Computed values

## Cs2TiI6 in Fm-3m
r²SCAN+rVV10 results
heat of formation: -1.33 eV per atom

## V₄FeZnB₄ in P4/m
r2SCAN results
heat of formation: -0.58 eV per atom

## tetragonal ScVNi<sub>2</sub>Sn<sub>2</sub> in P-4m2
PBE results
heat of formation: -0.41 eV per atom

## rhombohedral Na<sub>2</sub>InSbS<sub>4</sub> in R-3m
r2SCAN results
heat of formation: -0.92 eV per atom

## Mg2MnZn3 in R-3m
r2SCAN results
heat of formation: -0.14 eV per atom

## monoclinic Sr<sub>2</sub>(SO<sub>4</sub>)F<sub>2</sub> in C2/c
r2SCAN results
heat of formation: -3.02 eV per atom

## orthorhombic CsHoZnTe<sub>3</sub> in Cmcm
PBE results
heat of formation: -1.10 eV per atom

## hexagonal AuNbSe<sub>2</sub> in P6<sub>3</sub>/mmc
r2SCAN results
heat of formation: -0.69 eV per atom

## triclinic NbVMoO<sub>8</sub> in P1
r2SCAN results
heat of formation: -2.44 eV per atom

## NbWSi in Pnma
PBE results
heat of formation: -0.41 eV per atom

## hexagonal Eu<sub>3</sub>SiO<sub>5</sub> in P6<sub>3</sub>mc
r2SCAN results
heat of formation: -3.14 eV per atom

## rhombohedral TlLuTe<sub>2</sub> in R-3m
r2SCAN results
heat of formation: -1.17 eV per atom

## cubic ScMgPt<sub>2</sub> in Fm-3m
r2SCAN results
heat of formation: -1.13 eV per atom

## Y4Ag4O9 in Cm
r2SCAN results
heat of formation: -2.30 eV per atom

## tetragonal BaFe<sub>2</sub>As<sub>2</sub> in I4/mmm
r²SCAN+rVV10 results
heat of formation: -0.69 eV per atom

## trigonal LaGeI in P-3m1
r²SCAN+rVV10 results
heat of formation: -1.29 eV per atom

## tetragonal KNaO<sub>2</sub> in I4<sub>1</sub>22
r2SCAN results
heat of formation: -0.93 eV per atom

## CsCdSb in P-6m2
r²SCAN+rVV10 results
heat of formation: -0.51 eV per atom

## rhombohedral Hf<sub>3</sub>Zr<sub>3</sub>N in R-3
PBEsol results
heat of formation: -0.58 eV per atom

## hexagonal Na<sub>6</sub>Bi<sub>2</sub>Cl in P6<sub>3</sub>/mcm, spin-unpolarized
r2SCAN results
heat of formation: -0.64 eV per atom

## monoclinic Ti<sub>5</sub>VGa<sub>2</sub> in Pm
PBEsol results
heat of formation: -0.30 eV per atom

## rhombohedral LaRh<sub>3</sub>SnS<sub>2</sub> in R-3m
PBE results
heat of formation: -0.85 eV per atom

## MnF4 in I4/mmm
r²SCAN+U results
heat of formation: -2.33 eV per atom
experiment: MnF4 (phase not stated): formation enthalpy -1108 kJ/mol (298 K)

## Cs2RhPb4 in I4/mcm
r2SCAN results
heat of formation: -0.35 eV per atom